Computed values

[GGA-PBE] Sr2ScTaO6 [P4/mmm, no. 123]: unit cell dimension a = 4.071 Å, unit cell dimension c = 8.239 Å, ρ = 6.045 g/cm^3, mean nearest-neighbour (NN) spacing = 2.150 Å
[GFN1-xTB (tight binding)] ordered Sn0.125Si0.875C [P3m1, no. 156], -3% uniaxial strain along [0001]: strain energy = 13.78 meV/atom, σ (uniaxial, tension positive) = -12.85 GPa
[PET-MAD-S 1.6 (machine-learned potential)] Ni2NBr [P-4m2] (remark: doubtful: it relaxed to a cell whose proportions differ from the given one's by over 8%): single-crystal elastic constant C44 = 6.34 GPa
[GGA-PBE] Ti2NTe [Pmm2, no. 25], on the lattice of Hf2NTe (remark: doubtful): average vF = 1.983 10⁵ m/s
[r2SCAN+rVV10] NbWSe3Te [P3m1, no. 156]: near-Fermi-level density of states (DOS, window half-width ≈ 0.2 eV) = 0.540 states/eV per atom
[GGA-PBE] In2NP [Cm, no. 8] (remark: doubtful: it includes the strain energy of another functional's geometry): formation energy per atom = 0.09 eV per atom
[GGA-PBE] TiSi [Cmmm]: longest Ti–neighbour distance in the first coordination sphere = 2.844 Å
[optB88-vdW] ordered Mg0.75Zn0.25O [R-3m, no. 166], -1.5% biaxial strain in the (10-10) plane: calculated direct gap Eg,dir = 3.417 eV